## free-standing (112) slab of tetragonal (P42/nmc) HfO2 with 3 cation layers, 3.6 x 3.6 x 5.2 Å reference cell for hkl, uncovered surfaces, symmetry kept fixed
r2SCAN+rVV10 results
remark: not checked against measurements; keeps its phase only while its symmetry is held; the k-mesh can miss a band edge
ionisation energy (mean of both faces): 6.00 eV
electron affinity (mean of both faces): 2.00 eV
calculated band gap (counting any surface states): 4.00 eV

## a free-standing (010) film of 6 cation layers cut from monoclinic (P21/c) Hf0.5Zr0.5O2, Hf and Zr in alternate planes, with 1 × (3 O replaced by 2 N) on each face per 27 Å² cell
HSE06 on r2SCAN+rVV10 geometries results
remark: this method missed its lab check; the k-mesh can miss a band edge
ionisation energy (from the bulk band edge, face with the higher vacuum level): 8.95 eV
ionisation energy (from the bulk band edge, face with the lower vacuum level): 6.68 eV